With transition-state theory on ωB97M-V//r²SCAN+rVV10, we obtain for the reaction [C4H10O3Si]H* + Hf(NMe2)4 → [C4H10O3Si]Hf(NMe2)3* + HNMe2 (Hf(NMe2)4 = tetrakis(dimethylamido)hafnium) at a full inhibitor layer of butyltrihydroxysilane (bound by Si(nBu)(OH)3 + OH* → SiC4H11O3* + H2O; 4.2 per nm²), less one molecule per cell, on amorphous HfO2 with 6.7 OH per 100 Å² of surface (1.19 nm² surface unit cell, gas-phase pressure of 10 Pa) (remark: not checked against measurements; one patch of a glass that a learned potential made; the reference layer relaxed to a lower form; with estimated vibrations) a log10 of the net rate per site in s⁻¹, ignoring competing reactions (150 °C) of 4.1, a log10 of the net rate per site in s⁻¹, ignoring competing reactions (250 °C) of 3.7 and a log10 of the net rate per site in s⁻¹, ignoring competing reactions (350 °C) of 2.5.

With transition-state theory on ωB97M-V//r²SCAN+rVV10, we obtain for the reaction RuCpEt(CO)2 → Ru(C5H5)Et(CO)* + CO (RuCpEt(CO)2 = dicarbonyl(cyclopentadienyl)(ethyl)ruthenium) at a full inhibitor layer of acetic acid (bound by AcOH + OH* → C2H3O2* + H2O; 3.4 per nm²) on amorphous SiO2 with 4.1 OH per 100 Å² of surface (1.45 nm² surface unit cell, gas-phase pressure of 10 Pa) (remark: not checked against measurements; an unconfirmed saddle; one patch of a glass that a learned potential made; the separated products may be too high; the slab has a lower form; with estimated vibrations) a log10 of the net rate per site in s⁻¹, ignoring competing reactions (150 °C) of -16.2, a log10 of the net rate per site in s⁻¹, ignoring competing reactions (250 °C) of -13.3 and a log10 of the net rate per site in s⁻¹, ignoring competing reactions (350 °C) of -11.3.

With transition-state theory on rev-vdW-DF2//r²SCAN+rVV10, we obtain for the reaction [C4H9S]* + HfCl4 → Cl* + [C4H9S]HfCl3 at a full inhibitor layer of butanethiol (bound by BuSH → C4H9S* + ½ H2; 6.1 per nm²) on clean (110) facet of W (1.48 nm² surface unit cell, gas-phase pressure of 10 Pa) (remark: not checked against measurements; from a constrained structure, not a true saddle; the final products' energy is unknown; the top may be a constrained point on the way into the layer; with estimated vibrations) a log10 of the net rate per site in s⁻¹, ignoring competing reactions (150 °C) of -48.9, a log10 of the net rate per site in s⁻¹, ignoring competing reactions (250 °C) of -39.8 and a log10 of the net rate per site in s⁻¹, ignoring competing reactions (350 °C) of -33.5.

With transition-state theory on optB88-vdW//r²SCAN+rVV10, we obtain for the reaction [C4H3S]* + HfCp(NMe2)3 → NMe2* + [C4H3S]Hf(C5H5)(NMe2)2* (HfCp(NMe2)3 = (cyclopentadienyl)tris(dimethylamido)hafnium) at a full inhibitor layer of thiophene (bound by thiophene → C4H3S* + ½ H2; 4.7 per nm²), less one molecule per cell, on clean (111) facet of Cu (1.48 nm² surface unit cell, gas-phase pressure of 10 Pa) (remark: not checked against measurements; from a constrained structure, not a true saddle; the final products' energy is unknown; with estimated vibrations) a log10 of the net rate per site in s⁻¹, ignoring competing reactions (150 °C) of -22.2, a log10 of the net rate per site in s⁻¹, ignoring competing reactions (250 °C) of -18.4 and a log10 of the net rate per site in s⁻¹, ignoring competing reactions (350 °C) of -15.9.